r²SCAN+rVV10 run on GeIn2S (space group I-42d) finished: max. principal κL (300 K, BTE, r2SCAN) = 8.57 W/mK
r2SCAN run on O4Rb2Se (space group Pnma) finished: incompressibility = 27 GPa
r2SCAN run on Cr8Rh (space group I4/mmm) finished: calculated density = 7.25 g/cm³, decomposition energy ΔEd (compound minus competing phases) = 54 meV atom⁻¹, E_coh per atom = 3.68 eV per atom, total DOS at the Fermi energy = 0.64 per eV per atom
AMSET without the carriers' screening of phonons (r²SCAN's bands fitted to HSE06's, with spin-orbit coupling) run on GaLa3Te6 (space group Cmc21) finished: polar optical phonon (POP) fraction of intrinsic electron scattering at 900 K = 97 %, n-type power factor anisotropy at 900 K (AMSET, best-axis peak over worst-axis value at the same doping) = 6.8, n-type PF_max at 900 K (AMSET, best axis) = 10.7 μW/(cm K²), σ (AMSET, ne = 10¹⁹ cm⁻³, T = 900 K) = 9 S/cm, μe (n = 10¹⁹ cm⁻³, 900 K, AMSET) = 6 cm²/Vs
Kwant, on bands from HSE06 with spin-orbit coupling run on BiSb3S6 (space group P21/m) (remark: or less) finished: tunneling current density at 0.3 V reverse bias = -6 log₁₀ of A/cm²
r2SCAN run on Co2GeTi (space group F-43m) finished: flat-surface absorptance averaged over the solar spectrum = 45 %, light transmittance τv of a layer of thickness 10 nm under daylight illumination = 24 %, Q_LSP (−ε′/ε″) at 633 nm = 0.00, R at 633 nm = 52 %, average interband ε2 from 800 to 2500 nm = 34.7, average 700–1350 nm optical absorption per particle volume for a small spherical nanoparticle in water = 3.4 μm² per μm³
r2SCAN run on BiLa2N (space group P4/nmm) (remark: only rough, in a semimetal) finished: ωp,mid/ωp,max (principal values) = 0.93
Boltzmann equation in r²SCAN run on Mg2O8Te3 (space group C2/c) finished: wave-like tunneling fraction of the lattice thermal conductivity at room temperature from the Boltzmann transport equation with r2SCAN = 12.94 %, highest-to-lowest directional ratio of lattice thermal conductivity κl at room temperature obtained by solving the BTE with r2SCAN force constants = 1.42, r2SCAN phonon thermal conductivity κph in the direction of poorest heat conduction at room temperature = 2.79 W/mK, mean relative phonon linewidth at room temperature (BTE, r2SCAN) = 2.32 %, average lattice thermal conductivity at room temperature from the Boltzmann transport equation with r2SCAN = 3.23 W/mK
HSE06 run on luzonite AlAs4Ga3 (space group P-43m) finished: net spin moment = 0.00 Bohr magnetons per atom
r2SCAN run on LaSiTe3 (011) (space group P21/c) finished: ionisation energy = 5.14 eV
r2SCAN run on NOZr3 (11-23) (space group R-3) finished: E_vac − EF = 3.65 eV
perturbation theory (r²SCAN) run on AsCuGa2Te2 (space group I-4m2) finished: electronic dielectric constant supplied to AMSET = 12.3
Meep, on r²SCAN run on CoSc (space group Pm-3m) finished: extinction ratio of the wire-grid polariser at a wavelength of 193 nm = 9.6 dB, wire-grid polarizer transmittance at 193 nm = 26 %
r2SCAN run on beta-P4Ru finished: shear modulus of elasticity = 116 GPa, tensile modulus = 280 GPa
r2SCAN run on BaRh2Si9 (010) (space group C2/c) finished: surface energy γ = 1.09 J/m²
HSE06 run on orthorhombic MgGeN2 (space group Pna21) finished: κL along the highest-κL direction (BTE, HSE06, 300 K) = 69.51 W/mK